Compound	Symmetry	Theory	Result
orthorhombic Ga3In2Mg8	Cmmm	DFT-r2SCAN	average net Bader charge per Mg atom 1.44 e; average net Bader charge per In atom -2.63 e; average net Bader charge per Ga atom -2.10 e
tetragonal AgAu7In2Sn2	I4/mmm	DFT-r2SCAN	average net Bader charge per Ag atom 0.27 e; average net Bader charge per Au atom -0.44 e; average net Bader charge per In atom 0.70 e; average net Bader charge per Sn atom 0.71 e